r2SCAN+U gives Sr3CoFe2O9 (space group C2/m) a bulk modulus of 149 GPa.